Simulation summary

Task: estimate the harmonic transition-state theory on RPBE//rev-vdW-DF2 result for the reaction AlH(CH3)2* → Al(CH3)2* + H* on Al/Ir-terminated IrAl(110) precovered with 3.9 Al per nm² (1.02 nm² cell) (remark: no saddle was found on the path).
Answer: common logarithm of the rate constant of the back reaction in s⁻¹ per site, at 300 °C and unit coverages 8.9 and log10 of the reaction probability per gas-surface collision at 300 °C 0.0

Task: estimate the harmonic transition-state theory on RPBE//rev-vdW-DF2 result for the reaction SiH2Cl2* → SiHCl2* + H* on Si-terminated NbSi2(10-12) precovered with 13.7 Si per nm² (1.53 nm² cell) (remark: the surface itself rearranges; the layer has a lower arrangement that the search missed).
Answer: common logarithm of the rate constant of the back reaction in s⁻¹ per site, at 300 °C and unit coverages -2.3

Task: estimate the harmonic transition-state theory on RPBE//rev-vdW-DF2 result for the reaction Ru(CH3C(O)CHC(CH2)O)(acac)(CO)2* → Ru(acac)(CO)2* + CH3C(O)CHC(CH2)O* on Ru(0001) (acac: acetylacetonate) (remark: a ligand is bound by another atom than usual; the barrier may be far too high, as the top wasn't joined to the reactant; no saddle, as the path falls straight to the products).
Answer: common logarithm of the rate constant of the back reaction in s⁻¹ per site, at 300 °C and unit coverages 4.1

Q: What does harmonic transition-state theory on rev-vdW-DF2 give for the bond-breaking step CH3CH2OH* → CH3CH2O* + H* on chlorine-precovered molybdenum (110), 8.9 Cl nm⁻² (A = 1.12 nm²) (remark: this method missed its lab check on clean surfaces' barriers; the layer rearranges into a higher form than its reference, and a lower one may exist)?
A: The common logarithm of the rate constant of the back reaction in s⁻¹ per site, at 300 °C and unit coverages is 2.5.

Task: estimate the harmonic transition-state theory on optB88-vdW//rev-vdW-DF2 result for the decomposition of Si3H8* to SiH3SiHSiH3* + H* over silicon-terminated tetragonal MoSi2(112) with preadsorbed iodine (5.6 atoms/nm²) (A = 1.24 nm²) (remark: the same calculation in rev-vdW-DF2 missed its lab check on clean surfaces' barriers; the surface itself rearranges; the layer rearranges into a higher form than its reference, and a lower one may exist; the barrier may be far too high, as the path may not begin at the reactant's lowest pose; the search may have missed a lower arrangement of the layer).
Answer: common logarithm of the rate constant of the back reaction in s⁻¹ per site, at 300 °C and unit coverages 3.1

Task: estimate the harmonic transition-state theory on RPBE//rev-vdW-DF2 result for the reaction Al(hfac)Cl2* → AlCl2* + hfac* on Al/Cu-terminated θ-CuAl2(101) (hfac: hexafluoroacetylacetonate) (remark: the surface itself rearranges; DFT didn't follow the whole path).
Answer: common logarithm of the rate constant of the back reaction in s⁻¹ per site, at 300 °C and unit coverages 10.0

Task: estimate the harmonic transition-state theory on r2SCAN+rVV10//rev-vdW-DF2 result for the step SiH2I2* → SiH2I* + I* on EtCp-precovered CoSi(100) (Co/Si termination, 1.9 EtCp nm⁻²) (A = 1.56 nm²) (remark: the same calculation in rev-vdW-DF2 missed its lab check on clean surfaces' barriers; the barrier may be too low, as DFT didn't follow the whole path; the slab's lower magnetic state isn't used).
Answer: common logarithm of the rate constant of the back reaction in s⁻¹ per site, at 300 °C and unit coverages -2.7 and log10 of the reactive sticking coefficient at 300 °C, neglecting site blocking by the layer 0.0

Q: What does harmonic transition-state theory on r2SCAN+rVV10//rev-vdW-DF2 give for SiH3CH3(ads) → SiH2CH3(ads) + H(ads) on Si-terminated IrSi(011), axes b < a < c, at an F precoverage of 5.1 nm⁻² (A = 1.57 nm²) (remark: the same calculation in rev-vdW-DF2 missed its lab check on clean surfaces' barriers)?
A: The common logarithm of the rate constant of the back reaction in s⁻¹ per site, at 300 °C and unit coverages is -4.1.

Q: What does harmonic transition-state theory on r2SCAN+rVV10//rev-vdW-DF2 give for the elementary step CNH2* → CNH* + H* at the Si/Ti-terminated (0001) surface of Ti5Si3 (remark: the same calculation in rev-vdW-DF2 missed its lab check on barriers; run without spin, with rev-vdW-DF2's change with spin added; the program warned about an electronic state; an adsorbed atom has sunk below the surface; the barrier may be too low, as DFT didn't follow the whole path)?
A: The common logarithm of the rate constant of the back reaction in s⁻¹ per site, at 300 °C and unit coverages is -9.5.

Task: estimate the harmonic transition-state theory on RPBE//rev-vdW-DF2 result for the reaction Al(CH3)2ClF* + RuF4* → Ru(CH3)F4* + Al(CH3)ClF* on Al/Ru-terminated RuAl(110) (remark: only an estimate, as no saddle converged; further bonds break past the saddle).
Answer: common logarithm of the rate constant of the back reaction in s⁻¹ per site, at 300 °C and unit coverages 2.1

Q: What does harmonic transition-state theory on RPBE//rev-vdW-DF2 give for the reaction IrCp(CO)* → Ir(CO)* + (Cp)* on Ir(211) (remark: the barrier may be far too high, as the top wasn't joined to the reactant; no saddle, as the path falls straight to the products)?
A: The common logarithm of the rate constant of the back reaction in s⁻¹ per site, at 300 °C and unit coverages is 4.5.

Q: What does harmonic transition-state theory on optB88-vdW//rev-vdW-DF2 give for the surface reaction SiH3Cl* → SiH2Cl* + H* over NiSi(111) (Ni/Si termination) at an iPr-amd coverage of 1.3 per nm² (1.54 nm² cell, iPr-amd: N,N'-diisopropylacetamidinate) (remark: the same calculation in rev-vdW-DF2 missed its lab check on clean surfaces' barriers; getting through the layer probably has a higher barrier; no saddle, as the path falls straight to the products)?
A: The common logarithm of the rate constant of the back reaction in s⁻¹ per site, at 300 °C and unit coverages is 1.3 and the log10 of the reactive sticking coefficient at 300 °C, neglecting site blocking by the layer is -1.6.

Task: estimate the harmonic transition-state theory on rev-vdW-DF2 result for the reaction SiH4* → SiH3* + H* on Si-terminated tetragonal WSi2(112) precovered with 7.2 Si per nm² (1.24 nm² cell) (remark: this method missed its lab check on clean surfaces' barriers; the surface itself rearranges; an adsorbed state may be short-lived).
Answer: common logarithm of the rate constant of the back reaction in s⁻¹ per site, at 300 °C and unit coverages -0.8

Task: estimate the harmonic transition-state theory on optB88-vdW//rev-vdW-DF2 result for the reaction Rh(CH2CHCHCH2)(Cp)* → Rh(CH2CHCHCH2)* + (Cp)* on Rh(100) (remark: the same calculation in rev-vdW-DF2 missed its lab check on barriers; it probably has a faster way to split).
Answer: common logarithm of the rate constant of the back reaction in s⁻¹ per site, at 300 °C and unit coverages -0.2 and log10 of the reaction probability per gas-surface collision at 300 °C 0.0

Task: estimate the harmonic transition-state theory on RPBE//rev-vdW-DF2 result for the decomposition of SiH3CH3* to CH3* + SiH3* on Si-terminated CoSi2(111) with an overlayer of 16.1 Si atoms nm⁻² (A = 1.12 nm²).
Answer: common logarithm of the rate constant of the back reaction in s⁻¹ per site, at 300 °C and unit coverages -10.6 and log10 of the reaction probability per gas-surface collision at 300 °C -20.1

Q: What does harmonic transition-state theory on rev-vdW-DF2 give for I atom transfer from adsorbed AlClI3 to the Al-terminated NiAl(100) surface, leaving AlClI2* (remark: this method missed its lab check on barriers)?
A: The common logarithm of the rate constant of the back reaction in s⁻¹ per site, at 300 °C and unit coverages is 11.1.

Q: What does harmonic transition-state theory on RPBE//rev-vdW-DF2 give for the reaction Zr(N(CH3)2)3(Cp)* → Zr(CH3NCH2)(N(CH3)2)2(Cp)* + H* on Si-terminated ZrSi2(021) (axes c < a < b) (remark: no saddle was found on the path)?
A: The common logarithm of the rate constant of the back reaction in s⁻¹ per site, at 300 °C and unit coverages is 5.4 and the log10 of the reaction probability per gas-surface collision at 300 °C is -21.0.

Task: estimate the harmonic transition-state theory on RPBE//rev-vdW-DF2 result for the reaction SiCl3I* → SiCl2I* + Cl* on Si/Ti-terminated C54-TiSi2(131) (axes a < b < c) (remark: it probably has a faster way to split; further bonds break past the saddle).
Answer: common logarithm of the rate constant of the back reaction in s⁻¹ per site, at 300 °C and unit coverages -2.6 and log10 of the reaction probability per gas-surface collision at 300 °C 0.0

Task: estimate the harmonic transition-state theory on optB88-vdW//rev-vdW-DF2 result for the Al(CH3)F* fragmentation step giving AlF* + CH3* on an Pt(111) slab (remark: the same calculation in rev-vdW-DF2 missed its lab check on barriers).
Answer: common logarithm of the rate constant of the back reaction in s⁻¹ per site, at 300 °C and unit coverages 8.7

Q: What does harmonic transition-state theory on rev-vdW-DF2 give for the decomposition of SiH3CH3* to SiH2CH3* + H* over silicon-terminated TaSi2(10-12) with preadsorbed bromine (7.9 atoms/nm²) (A = 1.53 nm²) (remark: this method missed its lab check on clean surfaces' barriers; the surface itself rearranges; the layer rearranges into a higher form than its reference, and a lower one may exist; the layer has a lower arrangement that the search missed; may include a further rebuilding of the surface; only an estimate, as no saddle converged)?
A: The common logarithm of the rate constant of the back reaction in s⁻¹ per site, at 300 °C and unit coverages is 5.7.

Q: What does harmonic transition-state theory on rev-vdW-DF2 give for the reaction Zr(cyclo[CCHCHCHCH])(Cp)* → Zr(Cp)* + cyclo[CCHCHCHCH]* on Al-terminated D023-ZrAl3(110) (remark: this method missed its lab check on barriers)?
A: The common logarithm of the rate constant of the back reaction in s⁻¹ per site, at 300 °C and unit coverages is 5.9.

Q: What does harmonic transition-state theory on optB88-vdW//rev-vdW-DF2 give for the reaction Br2* → 2 Br* on Al-terminated γ-TiAl(110) (remark: the same calculation in rev-vdW-DF2 missed its lab check on barriers; no saddle, as the path falls straight to the products; a reactant or product has no intact minimum)?
A: The common logarithm of the rate constant of the back reaction in s⁻¹ per site, at 300 °C and unit coverages is -6.9.

Q: What does harmonic transition-state theory on RPBE//rev-vdW-DF2 give for F atom transfer from adsorbed PF3 to the Al-terminated Ni2Al3(10-11) surface, leaving PF2* (remark: no saddle, as the path falls straight to the products; further bonds break past the saddle)?
A: The common logarithm of the rate constant of the back reaction in s⁻¹ per site, at 300 °C and unit coverages is 4.8 and the log10 of the reaction probability per gas-surface collision at 300 °C is 0.0.

Q: What does harmonic transition-state theory on RPBE//rev-vdW-DF2 give for the elementary step CH4* → CH3* + H* on CoAl(110) (Al/Co termination, Al(CH3) precoverage 6.6 nm⁻²) (A = 0.91 nm²) (remark: the layer rearranges into a higher form than its reference, and a lower one may exist; the barrier may be too high, as the path starts above the reactants' lowest state)?
A: The common logarithm of the rate constant of the back reaction in s⁻¹ per site, at 300 °C and unit coverages is 8.1.

Q: What does harmonic transition-state theory on rev-vdW-DF2 give for the reaction Si2H6* → SiH3SiH2* + H* on Ru/Si-terminated CsCl-type RuSi(110) precovered with 3.1 PF3 per nm² (0.97 nm² cell) (remark: this method missed its lab check on clean surfaces' barriers; an adsorbate has partly split)?
A: The common logarithm of the rate constant of the back reaction in s⁻¹ per site, at 300 °C and unit coverages is 4.6.

Task: estimate the harmonic transition-state theory on r2SCAN+rVV10//rev-vdW-DF2 result for the Si3H8* → SiH3SiH2SiH2* + H* step on Ni-terminated δ-Ni2Si(100), indexed with b < a < c, at an Cl precoverage of 5.7 nm⁻² (A = 1.05 nm²) (remark: the same calculation in rev-vdW-DF2 missed its lab check on clean surfaces' barriers; an adsorbate has partly split).
Answer: common logarithm of the rate constant of the back reaction in s⁻¹ per site, at 300 °C and unit coverages 6.6

Task: estimate the harmonic transition-state theory on r2SCAN+rVV10//rev-vdW-DF2 result for the reaction HCl* → Cl* + H* on Si-terminated PtSi(011) (axes b < a < c) precovered with 6.3 Cl per nm² (A = 1.58 nm²) (remark: the same calculation in rev-vdW-DF2 missed its lab check on clean surfaces' barriers; the layer rearranges into a higher form than its reference, and a lower one may exist; the surface itself rearranges).
Answer: common logarithm of the rate constant of the back reaction in s⁻¹ per site, at 300 °C and unit coverages 6.6